Calculated properties

With vdW-DF2, we obtain for monoclinic BaMgPtO3 (barium magnesium platinum oxide) in C2/m an atomic volume of 16.2 A^3/atom.
Calculations on AlB2P3 in P3m1 with DFT-HSE06 yield a calculated electronic band gap of 0.82 eV.
Calculations on trigonal Ga3In3S3Te2Se in P31m with HSE06+D3(BJ) yield a calculated electronic band gap of 0.93 eV.
Calculations on rhombohedral KB2NbO6 in R-3 with SevenNet-l3i5 (machine-learned potential) yield a lowest zone-center optical phonon frequency (negative if imaginary) of 102.9 cm^-1.